{"formula": "a-SiO2 with F at an areal density of 4.1 × 10¹⁴ cm⁻²", "case": "etch step (*O)SiF3 + COF2(g) → *OCOF + SiF4(g) (COF2 breaking the last Si-O back bond; once the site has reacted with 2 HF), initial d(Si-F) = 1.56, 1.57, 1.57 Å and d(Si-O) = 1.60 Å at the reacting Si, 1.60 Å bond broken, cell area 1.45 nm²", "xc": "r2SCAN+rVV10", "remark": "one edge is a state of the slab's back; one patch of a glass that a learned potential made; one site of one small amorphous model; the surface is metastable, as it has a lower form", "lowest unoccupied level of the slab (after the step, with any gaseous product gone, relative to vacuum) [eV]": -2.28}